Calculated properties

1. BaAl2Ga2 in Fmmm, 3 + 3 superlattice: PBEsol ρ 4.910 g/cm3, mean nearest-neighbor separation 2.806 Å, unit-cell parameter a 6.381 Å, b-axis lattice constant 10.93 Å, unit-cell parameter c 19.25 Å, average nearest-neighbor distance around Al (CN = 4) 2.668 Å
2. In$_{2}$GaAlSb$_{2}$As$_{2}$ in No. 115, m/n superlattice, m = 4, n = 4: r2SCAN ρ 5.219 g/cm3, mean nearest-neighbor separation 2.612 Å, unit-cell parameter a 4.327 Å, unit-cell parameter c 24.47 Å, average nearest-neighbor distance around Sb (CN = 4) 2.717 Å, average nearest-neighbor distance around As (CN = 4) 2.588 Å
3. Nb (columbium): PBE ρ 8.506 g/cm3, mean nearest-neighbor separation 2.867 Å, unit-cell parameter a 3.310 Å, average nearest-neighbor distance around Nb (CN = 8) 2.867 Å; vs expt.: density = 8.57 g/cm³ (at STP), a = 3.3 Å (293 K, X-ray diffraction)
4. LiSc in No. 123, m/n superlattice, m = 1, n = 1: r2SCAN ρ 1.933 g/cm3, mean nearest-neighbor separation 3.005 Å, unit-cell parameter a 3.005 Å, unit-cell parameter c 4.937 Å, average nearest-neighbor distance around Li (CN = 12) 3.173 Å, average nearest-neighbor distance around Sc (CN = 12) 3.173 Å
5. HfZrS$_{2}$Se$_{2}$ in No. 156, m/n superlattice, m = 2, n = 2: PBE+D3(BJ) ρ 5.922 g/cm3, mean nearest-neighbor separation 2.589 Å, unit-cell parameter a 3.672 Å, unit-cell parameter c 23.62 Å, average nearest-neighbor distance around Hf (CN = 6) 2.604 Å, average nearest-neighbor distance around Zr (CN = 6) 2.619 Å
6. AlInGa2Sb4 in Pm, 3 + 3 superlattice: PBEsol ρ 5.287 g/cm3, mean nearest-neighbor separation 2.670 Å, unit-cell parameter a 7.238 Å, b-axis lattice constant 13.18 Å, unit-cell parameter c 7.589 Å, ∠(a, c) of the conventional cell 90.00 °
7. NbWRe$_{2}$P$_{4}$ in No. 25, m/n superlattice, m = 1, n = 1: PBEsol ρ 11.20 g/cm3, mean nearest-neighbor separation 2.442 Å, unit-cell parameter a 3.176 Å, b-axis lattice constant 6.460 Å, unit-cell parameter c 5.585 Å, average nearest-neighbor distance around W (CN = 6) 2.438 Å
8. Hf2ZrCBN in Pm, 1 + 1 superlattice: PBEsol ρ 10.72 g/cm3, mean nearest-neighbor separation 2.299 Å, unit-cell parameter a 5.698 Å, b-axis lattice constant 3.277 Å, unit-cell parameter c 8.046 Å, ∠(a, c) of the conventional cell 90.06 °
9. Cu2TaNbO6 in R32, 2 + 2 superlattice: LDA ρ 7.720 g/cm3, mean nearest-neighbor separation 1.944 Å, unit-cell parameter a 5.114 Å, unit-cell parameter c 28.31 Å, average nearest-neighbor distance around Nb (CN = 6) 1.992 Å, average nearest-neighbor distance around Ta (CN = 6) 1.989 Å
10. Cd4SSeTe2 in Pm: PBE ρ 5.324 g/cm3, mean nearest-neighbor separation 2.675 Å, unit-cell parameter a 6.309 Å, b-axis lattice constant 4.486 Å, unit-cell parameter c 8.991 Å, ∠(a, c) of the conventional cell 90.03 °
11. Pb$_{4}$S$_{2}$SeTe in No. 6: PBEsol ρ 7.889 g/cm3, mean nearest-neighbor separation 2.875 Å, unit-cell parameter a 4.308 Å, b-axis lattice constant 4.300 Å, unit-cell parameter c 12.49 Å, ∠(a, c) of the conventional cell 90.01 °
12. CdHgZn$_{2}$Se$_{4}$ in No. 156, m/n superlattice, m = 1, n = 1: PBE ρ 5.870 g/cm3, mean nearest-neighbor separation 2.543 Å, unit-cell parameter a 4.218 Å, unit-cell parameter c 13.94 Å, average nearest-neighbor distance around Hg (CN = 4) 2.672 Å, average nearest-neighbor distance around Cd (CN = 4) 2.652 Å
13. ZrNbCN in No. 123, m/n superlattice, m = 1, n = 1: PBE ρ 7.391 g/cm3, mean nearest-neighbor separation 2.256 Å, unit-cell parameter a 3.235 Å, unit-cell parameter c 4.511 Å, average nearest-neighbor distance around N (CN = 6) 2.277 Å, average nearest-neighbor distance around C (CN = 6) 2.277 Å
14. PdPtGeSi in No. 31, m/n superlattice, m = 2, n = 2: PBE ρ 10.46 g/cm3, mean nearest-neighbor separation 2.485 Å, unit-cell parameter a 3.605 Å, b-axis lattice constant 11.54 Å, unit-cell parameter c 6.143 Å, average nearest-neighbor distance around Pt (CN = 10) 2.737 Å
15. WN (tungsten mononitride) in No. 194: PBEsol ρ 16.39 g/cm3, mean nearest-neighbor separation 2.162 Å, unit-cell parameter a 2.835 Å, unit-cell parameter c 11.51 Å, average nearest-neighbor distance around W (CN = 6) 2.180 Å; vs expt.: WN (phase not stated): density = 15940 kg/m³
16. SbAsFeGaO$_{6}$ in No. 146, m/n superlattice, m = 1, n = 1: PBE (remark: not the ground state) ρ 5.152 g/cm3, mean nearest-neighbor separation 1.894 Å, unit-cell parameter a 5.606 Å, unit-cell parameter c 14.86 Å, average nearest-neighbor distance around Sb (CN = 3) 2.044 Å, average nearest-neighbor distance around As (CN = 3) 1.847 Å
17. Mo$_{6}$IrPt in No. 115, m/n superlattice, m = 2, n = 2: PBE ρ 12.79 g/cm3, mean nearest-neighbor separation 2.563 Å, unit-cell parameter a 4.994 Å, unit-cell parameter c 10.03 Å, average nearest-neighbor distance around Pt (CN = 12) 2.801 Å, average nearest-neighbor distance around Ir (CN = 12) 2.790 Å
18. V$_{2}$CP MAX phase: r2SCAN ρ 5.449 g/cm3, mean nearest-neighbor separation 2.155 Å, unit-cell parameter a 3.069 Å, unit-cell parameter c 10.82 Å, average nearest-neighbor distance around P (CN = 6) 2.414 Å; vs expt.: density = 5.38 g/cm³, a = 3.077, c = 10.91 Å (H-phase)
19. TiAl (titanium monoaluminide) in No. 187, m/n superlattice, m = 3, n = 3: PBEsol ρ 3.802 g/cm3, mean nearest-neighbor separation 2.794 Å, unit-cell parameter a 2.901 Å, unit-cell parameter c 13.45 Å, average nearest-neighbor distance around Ti (CN = 12) 2.852 Å, average nearest-neighbor distance around Al (CN = 12) 2.848 Å; vs expt.: TiAl (P4/mmm): density = 3.9 g/cm³
20. HfZrNbN$_{3}$ in No. 156: PBE ρ 9.690 g/cm3, mean nearest-neighbor separation 2.242 Å, unit-cell parameter a 3.203 Å, unit-cell parameter c 7.807 Å, average nearest-neighbor distance around Nb (CN = 6) 2.250 Å
21. ordered Cd$_{0.5}$Hg$_{0.5}$O in No. 123, m/n superlattice, m = 3, n = 3: PBEsol ρ 10.58 g/cm3, mean nearest-neighbor separation 2.346 Å, unit-cell parameter a 3.340 Å, unit-cell parameter c 14.56 Å, average nearest-neighbor distance around Cd (CN = 6) 2.358 Å, average nearest-neighbor distance around Hg (CN = 6) 2.410 Å
22. cubic perovskite MgRbF$_{3}$: PBE ρ 3.953 g/cm3, mean nearest-neighbor separation 2.232 Å, unit-cell parameter a 4.122 Å, average nearest-neighbor distance around Rb (CN = 12) 2.915 Å
23. ScBN2 in P3m1: PBEsol ρ 3.481 g/cm3, mean nearest-neighbor separation 1.688 Å, unit-cell parameter a 3.044 Å, unit-cell parameter c 4.980 Å, average nearest-neighbor distance around Sc (CN = 4) 2.008 Å
24. BaSrPt$_{2}$Al$_{2}$ in No. 25, m/n superlattice, m = 2, n = 2: PBEsol ρ 7.269 g/cm3, b-axis lattice constant 4.807 Å, average nearest-neighbor distance around Ba (CN = 12) 3.467 Å, average nearest-neighbor distance around Sr (CN = 12) 3.435 Å